compound & space group & case & theory & E(ε) − E(0) [meV per atom] & mean biaxial stress (tension positive) [GPa] \\
\hline
trigonal SrCeO3 & P3m1, No. 156 & -4.5% (0001) biaxial strain, out-of-plane dimension fixed & DFT-r2SCAN & 70.67 & -18.27 \\